Calculated properties

compound & system & functional & remark & initial-state Zn 1s core-level shift (CLS) from the mean Zn binding energy in the defect-free film [eV] & initial-state Zn 1s core-level shift (CLS) from the same atom's binding energy in the pristine structure [eV] \\
\hline
low-density a-InGaZnO$_{4}$ (ρ = 5.24 g/cm³) & Zn atom (bonded to 3 O; 2.32 Å from the defect) at an O vacancy holding one H (charge +1; as H on metal; the missing O was bonded to 1 In and 2 Zn; nearest metals In at 1.9 Å, Zn at 2.2 Å, Zn at 2.3 Å, Zn at 3.3 Å and In at 4.1 Å) & r2SCAN meta-GGA & not checked against measurements; a learned potential made the glass; includes a lasting rearrangement of the glass; without the cell's charged background, about 0.2 eV higher per unit of positive charge; with the core hole its sign may differ & 0.45 & 0.25 \\